With DFT-PBEsol, we obtain for Nb4Rh6Ta3 (space group R-3m, #166) a theoretical bandgap of 0.00 eV. Calculations on Cu3MoTi4 (space group P4/mmm, #123) (-1.6% uniaxial strain along [100]) with DFT-r2SCAN yield a theoretical bandgap of 0.00 eV. Calculations on CdF6Mo (space group R-3, #148) with DFT-r2SCAN yield a theoretical bandgap of 0.57 eV. Calculations on Ge2O3 (space group R-3, #148) with r2SCAN+rVV10 yield a theoretical bandgap of 3.28 eV. Calculations on Sr2YBiO2Te3 (space group Cm) with DFT-HSE06 yield a theoretical bandgap of 2.44 eV. Calculations on BaHfO8Sb2 (space group C2/m, #12) (+1.5% biaxial strain in the (001) plane, other dimensions held) with DFT-HSE06 yield a theoretical bandgap of 4.28 eV. With HSE06@PBE, we obtain for Cd5PbS3Se3 (space group P3m1, #156) a theoretical bandgap of 1.69 eV. With optB88-vdW, we obtain for S4Sc5Se (space group R-3m, #166) a theoretical bandgap of 0.00 eV. With r2SCAN+rVV10, we obtain for Mo2S3Ta2Te5 (space group P3m1, #156) a theoretical bandgap of 0.00 eV. With HISS, we obtain for As2PdU (space group P4/nmm, #129) a theoretical bandgap of 0.00 eV. Calculations on AlGa2N2P (space group Imm2, #44) (-0.5% biaxial strain in the (010) plane) with B1WC yield a theoretical bandgap of 1.14 eV. With DD-r2SCANH, we obtain for C2H6Zn (space group P2_1/c, #14) a theoretical bandgap of 7.31 eV. With RS-DDH, we obtain for C22H12S4 (space group P-1, #2) (at 3 GPa) a theoretical bandgap of 2.49 eV. With DFT (LDA), we obtain for Ca10N4SeS3 (space group P1) a theoretical bandgap of 1.35 eV. With DD-r2SCANH, we obtain for rhombohedral AlBiO3 (+0.5% biaxial strain in the (11-20) plane) a theoretical bandgap of 4.76 eV. Calculations on La3Ru2Ge3 (space group C2/m) (+1% biaxial strain in the (010) plane) with DFT-HSE06 yield a theoretical bandgap of 0.00 eV.